Computed values

DFT (r2SCAN) predicts that Co3Fe3SiP2 (#189) has a theoretical energy band gap of 0.00 eV.
DFT (r2SCAN) gives TiNb2Ni9 (Pmmn) a magnetization M of 0.00 μ_B/atom.